At the DFT (LDA) level, calcium gallium phosphide (CaGa₂P₂) (space group P6₃/mmc) (at a pressure of 1 GPa) shows a lowest optical-branch frequency at the BZ center (negative for an imaginary mode) of 55.24 1/cm.

According to MACE-MPA-0 (machine-learned potential), FeSi-type osmium monosilicide (space group P2₁3) has a lowest optical-branch frequency at the BZ center (negative for an imaginary mode) of 85.92 1/cm.

According to GFN1-xTB (tight binding), Ge3Si (space group P-6m2) has a lowest optical-branch frequency at the BZ center (negative for an imaginary mode) of 45.14 1/cm.

According to DFT-PBE, disodium molybdate (space group Fd-3m) has a lowest optical-branch frequency at the BZ center (negative for an imaginary mode) of 109.0 1/cm, an average ε∞ of 2.860, a polarization-averaged long-wavelength refractive index of 1.691 and a linear birefringence (e-ray index minus o-ray index) of 0.000. Measurements on it find a refractive index of 1.714.

At the SevenNet-0 (machine-learned potential) level, cubic perovskite rubidium germanium tribromide shows a lowest optical-branch frequency at the BZ center (negative for an imaginary mode) of -95.32 1/cm.

According to DFT (LDA), SrAu5 (space group P6/mmm) has a lowest optical-branch frequency at the BZ center (negative for an imaginary mode) of 42.24 1/cm.

At the DFT-PBE level, Al4PAs2Sb (space group Pmm2) shows a lowest optical-branch frequency at the BZ center (negative for an imaginary mode) of 69.35 1/cm.

At the SevenNet-0 (machine-learned potential) level, Sn2GeSiO8 (space group I-4) shows a lowest optical-branch frequency at the BZ center (negative for an imaginary mode) of 91.70 1/cm.

At the PET-MAD-S 1.6 (machine-learned potential) level, silver gold selenide (AgAuSe) (space group P6₃/mmc) (remark: doubtful: it relaxed to a cell whose proportions differ from the given one's by over 8%) shows a lowest optical-branch frequency at the BZ center (negative for an imaginary mode) of -46.18 1/cm.

According to DFT-PBEsol, niobium monophosphide (space group I4₁md) (at a pressure of 4 GPa) has a lowest optical-branch frequency at the BZ center (negative for an imaginary mode) of 189.5 1/cm.

At the MACE-MPA-0 (machine-learned potential) level, Au10SnBi (space group C2) shows a lowest optical-branch frequency at the BZ center (negative for an imaginary mode) of 14.61 1/cm.

According to DFT-PBEsol, GeSi₂ (space group C2/m) (+1.5% isotropic strain within the (001) plane) has a lowest optical-branch frequency at the BZ center (negative for an imaginary mode) of 99.35 1/cm.

At the MACE-MPA-0 (machine-learned potential) level, Sn3N4 (space group P31c) shows a lowest optical-branch frequency at the BZ center (negative for an imaginary mode) of 63.61 1/cm.

According to rigid-ion Morse (force field), titanium(IV) oxide (space group P3₁21) has a lowest optical-branch frequency at the BZ center (negative for an imaginary mode) of 23.93 1/cm.

At the DFT-PBEsol level, fluorite-type PtAl2 (space group Fm-3m) (+2% biaxial strain in the (001) plane, other dimensions held) shows a lowest optical-branch frequency at the BZ center (negative for an imaginary mode) of 219.7 1/cm.

At the DFT-PBE level, intermetallic NiAl₂ (space group P-3m1) (remark: doubtful: differences from other cells or methods may come from unequal k-meshes, smearings or other settings) shows a lowest optical-branch frequency at the BZ center (negative for an imaginary mode) of 166.8 1/cm.

According to vdW-DF-C09, marcasite-type ruthenium diantimonide has a lowest optical-branch frequency at the BZ center (negative for an imaginary mode) of 88.94 1/cm.

According to GFN1-xTB (tight binding), hcp copper has a lowest optical-branch frequency at the BZ center (negative for an imaginary mode) of 66.56 1/cm.

According to PET-OMAD-S+D3(BJ) (machine-learned potential), AlB₃N₃P (space group P3m1) (remark: doubtful: it relaxed to a cell whose proportions differ from the given one's by over 8%) has a lowest optical-branch frequency at the BZ center (negative for an imaginary mode) of -62.04 1/cm.

At the DFT-r2SCAN level, a sheet of CuSnO2 (+2.4% biaxial strain in its plane) shows a lowest optical-branch frequency at the BZ center (negative for an imaginary mode) of 150.0 1/cm.

According to SevenNet-l3i5 (machine-learned potential), indium lithium oxide (In₃Li₅O₄) (space group Pm) (remark: doubtful: it relaxed to a cell whose proportions differ from the given one's by over 8%) has a lowest optical-branch frequency at the BZ center (negative for an imaginary mode) of -213.7 1/cm.

At the DFT (LDA) level, SiGe (space group P21/m) (+2% biaxial strain in the (001) plane) shows a lowest optical-branch frequency at the BZ center (negative for an imaginary mode) of 86.85 1/cm.

According to SevenNet-l3i5 (machine-learned potential), calcium tin zirconium oxide (CaSnZr₂O₆) (space group P4/mmm) has a lowest optical-branch frequency at the BZ center (negative for an imaginary mode) of -179.4 1/cm.

At the MACE-MPA-0 (machine-learned potential) level, intermetallic TaMoCo₄ (space group F-43m) shows a lowest optical-branch frequency at the BZ center (negative for an imaginary mode) of 54.37 1/cm.

At the DFT-PBEsol level, B2NP (space group P3m1) (+3% uniaxial strain along [0001]) shows a lowest optical-branch frequency at the BZ center (negative for an imaginary mode) of 278.8 1/cm.

According to PBE+D3(BJ), ZrPCl (space group P3m1) (-2.4% isotropic strain within the (0001) plane) has a lowest optical-branch frequency at the BZ center (negative for an imaginary mode) of 137.6 1/cm.

At the DFT (LDA) level, iron monoaluminide (space group Pm-3m) (+2.4% isotropic strain within the (001) plane) shows a lowest optical-branch frequency at the BZ center (negative for an imaginary mode) of 344.2 1/cm.

According to DFT-PBEsol, Cu3Au-type PdCu₃ (+2% isotropic strain within the (111) plane) has a lowest optical-branch frequency at the BZ center (negative for an imaginary mode) of 135.0 1/cm.

At the DFT-PBE level, zinc-blende indium monophosphide (space group F-43m) ((001) biaxial strain, ε∥ = +2%, ε⊥ = 0) shows a lowest optical-branch frequency at the BZ center (negative for an imaginary mode) of 270.8 1/cm.

According to SevenNet-0 (machine-learned potential), LuTiAl2O6 (space group P4/mmm) has a lowest optical-branch frequency at the BZ center (negative for an imaginary mode) of -341.8 1/cm.

According to DFT-r2SCAN, ordered Ge₀.₅Si₀.₅O₂ (space group Cmmm) (uniaxial strain ∥ [100]: +2.4%) has a lowest optical-branch frequency at the BZ center (negative for an imaginary mode) of 201.3 1/cm and an average ε∞ of 3.623.

At the DFT-PBE level, indium aluminum zinc oxide (InAlZnO₄) (space group R3m) shows a lowest optical-branch frequency at the BZ center (negative for an imaginary mode) of 92.23 1/cm.